ferroelectric LiNbO3 (space group R3c) | r2SCAN+D3 | elastic constant C33 247 GPa | elastic constant C44 64.2 GPa | elastic constant C66 74.9 GPa [experiment: C33 245 GPa (single crystal, constant field), C44 60 GPa (trigonal, 298 K), C66 72.8 GPa (single crystal, congruent composition)]